DFT results

r2SCAN+rVV10 predicts that the reaction [C5H7O2]* + Mo(NMe2)4 → NMe2* + [C5H7O2]Mo(NMe2)3* (Mo(NMe2)4 = tetrakis(dimethylamido)molybdenum) at a full inhibitor layer of acetylacetone (enol) (bound by Hacac → C5H7O2* + ½ H2; 2.7 per nm²) on clean (110) facet of W (1.48 nm² cell) (remark: not checked against measurements; from a constrained structure, not a true saddle) has a transition-state energy (relative to the separated reactants) of 3.61 eV and an activation barrier (from the adsorbed state) of 4.34 eV.
optB88-vdW//r2SCAN+rVV10 predicts that the reaction MoCl5 → MoCl4* + Cl* at a full inhibitor layer of CF3COOH (bound by CF3COOH → C2OF3* + O* + ½ H2; 3.9 per nm²), less one molecule per cell, on clean (110) facet of Mo (1.54 nm² cell) (remark: not checked against measurements; from a constrained structure, not a true saddle; the inhibitors move aside, over an unknown barrier) has a transition-state energy (relative to the separated reactants) of -1.54 eV and an activation barrier (from the adsorbed state) of 0.24 eV.
HSE06 on r2SCAN geometries predicts that a Ga atom (bonded to 4 O; 3.53 Å from the defect) at interstitial H (charge +1; as a hydroxyl; nearest metals Ga at 2.4 Å, Zn at 2.6 Å, In at 2.6 Å, Ga at 3.1 Å and Ga at 3.5 Å) in amorphous In-Ga-Zn oxide (In:Ga:Zn = 1:1:4) (remark: such values missed their lab check; a learned potential made the glass) has a quadrupole coupling C_Q of ⁷¹Ga of -16.5 MHz.
DD-r2SCAN + one-dimensional multiphonon theory with HSE06 coupling predicts that the vacancy-vacancy pair (V_Si–V_C) in 4H-carborundum (on the hexagonal site of C and the quasi-cubic site of Si, net spin 0 μB at charge -2 and 1 μB at charge -3) (remark: such values missed their lab check badly, and real capture can be far faster) has a direct multiphonon capture cross-section at 300 K (electron capture at charge -2) of 3.9e-18 cm².